First-principles data

When the TiSi₂(111) surface reaction Si₂H₆* → SiH₃SiH₂* + H* (C54 structure, Si-terminated slab, 10.3 at./nm² of preadsorbed Cl) (supercell area of 1.36 nm²) is calculated with r²SCAN+rVV10//rev-vdW-DF2 (remark: the same calculation in rev-vdW-DF2 missed its lab check on clean surfaces' barriers; the layer has a lower arrangement that the search missed; the barrier may be too high, as the path starts above the reactants' lowest state; the surface itself rearranges; counts from the reactant's rearranged layer; the top may be too high, as its layer is in a higher form than the reactant's; may include a further rebuilding of the surface; it binds differently on the clean surface), the E_TS(covered) − E_TS(clean), both relative to the gas phase is 1.91 eV.
When the gas-phase silylation TS for SiCl(CH₃)₃ + SiH₄ → CH₃SiCl(CH₃)SiH₃ + CH₄ (on the singlet surface) is calculated with ωB97X-D3(BJ), the forming H–C bond length is 1.54 angstrom and the Mayer bond order of the developing hydrogen–carbon bond is 0.27.
When Fᵢ-Hᵢ in monoclinic InGaZnO₄ (IGZO) [P2/m] (Ga and Zn ordered in rows, charge 0, C1 symmetry, local vibrational mode: the highest of 6, mainly a stretch of O-H) is calculated with r2SCAN, the harm. freq. is 3629 cm-1, the harmonic mode frequency ω (84-site supercell, Brillouin zone sampled at one point) is 3618 cm-1, the harmonic wavenumber with deuterium substituted for the hydrogen atom of the defect is 2642 cm-1 and the ¹⁸O-labelled mode wavenumber in the harmonic approximation (label replacing one ¹⁶O at 0.97 Å from the H of the defect) is 3618 cm-1.
When a C atom (in C8H13HfO; bonded to 3 H and Hf) of the adsorbed product of the step O-H* + Hf(MeCp)2Me(OMe) → O-Hf(MeCp)Me(OMe)* + MeCpH on α-cristobalite SiO2(101) with 4.9 single silanols per nm² (coverage 0.61 per nm²) is calculated with r²SCAN ΔSCF on r²SCAN+rVV10 geometries (remark: not checked against measurements; the product may have lower forms), the core-level C 1s binding-energy shift (relative to C bonded to 3 H and Hf in gaseous Hf(MeCp)2Me(OMe)) is 0.43 eV, the initial-state part of the C 1s shift (relative to C bonded to 3 H and Hf in gaseous Hf(MeCp)2Me(OMe)) is 0.82 eV and the final-state (screening) part of the C 1s shift (relative to C bonded to 3 H and Hf in gaseous Hf(MeCp)2Me(OMe)) is -0.39 eV.